Calculated properties

According to PBEsol, B2 HgLi has a density of states N(E) averaged over approximately E<sub>F</sub> ± 0.2 eV of 0.294 states/eV per atom and a mean Fermi speed of 12.15 10⁵ m/s.
At the r²SCAN level, Ag3Au3Sn2 (space group R-3m) (on the lattice of Ag3Cu3Sn2) shows a density of states N(E) averaged over approximately E<sub>F</sub> ± 0.2 eV of 0.202 states/eV per atom.